Calculated properties

Calculations on a sheet of SnSe with DFT (PBEsol) yield an average in-plane Young's modulus Y_2D of 44.46 N/m.
With DFT (PBEsol), we obtain for a sheet of Ge2Bi2S5 an average in-plane Young's modulus Y_2D of 135.8 N/m.